Simulation summary

formula	space group	system	theory	remark	result
Cs2PdI2Cl4	I4/mmm	neutral I-on-Cl antisite, 36-atom cell, from the pure elements	r2SCAN	-	formation energy 0.79 eV
Sr₂SnO₄ (strontium orthostannate)	No. 138	vanadium substitutional on Sn, 1 in every 4 substituted	DD-RSH-CAM	-	computed gap between filled and empty levels 6.122 eV; net spin moment of the cell 1 μB; largest spin moment on one atom 1.014 μB
Zn₂Si₂As₃Sb	No. 5	Bi substitutional on Sb (Bi_Sb), 1 in every 4 substituted	RS-DDH	-	computed widest gap near the Fermi level 1.021 eV; computed gap between filled and empty levels 1.021 eV
ordered Sn₀.₂Ge₀.₈	No. 12	In substitutional on Sn (In_Sn), 1 in every 6 substituted	HSE06	doubtful: it includes the strain energy of another functional's geometry	substitution energy -0.08 eV
ScWCr4	F-43m	Mo substituting for W, 25% Mo	r2SCAN	-	lattice constant a 6.885 Å; mean distance from the doped site to its 16 nearest neighbours 2.889 Å; change in volume per atom 0.090 %
Ta3S4	P63/m	Se substituting for S (6-fold site), 1 in 16	r2SCAN	-	lattice constant a 9.699 Å; lattice constant c 3.352 Å; mean distance from the doped site to its 6 nearest neighbours 2.675 Å; change in volume per atom 1.417 %
Ga₂In₂N₃As	No. 8	-	PBEsol	without LO-TO splitting	highest zone-center phonon 542 cm⁻¹
CdFrI₃	No. 12	(001) facet, 6.1 Å thin film	PBEsol	-	electron affinity 2.73 eV
SnPbSe₂	No. 166	(112̄0) facet, 4.3 Å thin film	HSE06	-	ionization energy 5.03 eV
hexagonal WC	P-6m2	Cr substituting for W, 1 in 18	r2SCAN	-	density of states within about 0.4 eV of the Fermi level 0.160 states/eV per atom
FeCaBa₂O₆	No. 225	neutral O vacancy (V_O), 30-site supercell	r2SCAN	-	density of states within about 0.4 eV of the Fermi level 0.320 states/eV per atom; spin polarisation near the Fermi level -61.65 %; net spin moment of the cell 10 μB; largest spin moment on one atom 2.446 μB
Co3Si	Cmcm	(010) surface, 3.7 Å film	LDA	-	density of states within about 0.2 eV of the Fermi level 1.675 states/eV per atom; spin polarisation near the Fermi level -64.83 %; largest spin moment on one atom 1.669 μB
In₅CrMg	No. 123	-	LDA	-	density of states within about 0.4 eV of the Fermi level 0.484 states/eV per atom; largest spin moment on one atom 3.126 μB
antiperovskite SnSr₃O	-	Ca substitutional on Sr (Ca_Sr), 1 in every 24 substituted	HSE06	-	substitution energy -0.06 eV
AuSc₄SeS₂	No. 10	neutral Sc vacancy (V_Sc) (next to 1 Au, 3 S and 2 Se), 32-site supercell	LDA	-	density of states within about 0.4 eV of the Fermi level 0.582 states/eV per atom
PtSeTe	P-3m1	neutral Pt vacancy (next to 6 Te), 36-atom cell, from the pure elements	N12	doubtful: it includes the strain energy of another functional's geometry	formation energy 2.28 eV
Al₄InP₃As₂	No. 44	-	PBEsol	-	formation energy -0.44 eV per atom
Fe₄TaHf	No. 216	Al substitutional on Fe (Al_Fe), 1 in every 16 substituted	HSE06	-	density of states within about 0.4 eV of the Fermi level 0.419 states/eV per atom; spin polarisation near the Fermi level 32.44 %; largest spin moment on one atom 2.877 μB
Sc₂Sr₃O₅Te	No. 123	P substitutional on O (P_O) (4-fold site), 20% P-doped	HSE06	-	computed widest gap near the Fermi level 0.563 eV; computed gap between filled and empty levels 0.000 eV
AgPd₂Ca₂	No. 71	(100) facet, 4.5 Å thin film	r²SCAN+SOC	doubtful: it includes the strain energy of another functional's geometry	surface energy 1.00 J/m²
HfFe₂F₈	No. 121	-	HSE06	-	formation energy -3.19 eV per atom
Au3Ag2In	P2/m	-	TM	doubtful: it includes the strain energy of another functional's geometry	formation energy -0.10 eV per atom
Sc4AsSe4	I4/m	(110) surface, 6.0 Å film	vdW-DF-cx	-	work function 3.69 eV
Hf₅N₄	No. 166	Ti substitutional on Hf (Ti_Hf) (site 1 of 3), 1 in every 20 substituted	MS-B86bl	-	density of states within about 0.4 eV of the Fermi level 0.428 states/eV per atom